Calculated properties

| Compound | Space group | Case | Theory | Remark | (+1/-1) charge transition level above the VBM at -1.5% hydrostatic volume change [eV] | (+1/-1) charge transition level above the VBM at +1.5% hydrostatic volume change [eV] | Defect level E(+1/-1) − Ev, (001) biaxial strain of -2% [eV] | Defect level E(+1/-1) − Ev, (001) biaxial strain of +2% [eV] | Fermi level above EV at which the stable charge state changes between +1 and -1, for the lowest-energy defect orientation at -1% strain under uniaxial stress along [100] [eV] | Fermi level above EV at which the stable charge state changes between +1 and -1, for the lowest-energy defect orientation at +1% strain under uniaxial stress along [100] [eV] |
|---|---|---|---|---|---|---|---|---|---|---|
| α-quartz silicon(IV) oxide | P3221 | substitutional As impurity at the Si site, ground-state structure at each charge state q | HSE06 | not checked against measurements | 4.329 | 4.233 | 4.415 | 4.152 | 4.299 | 4.232 |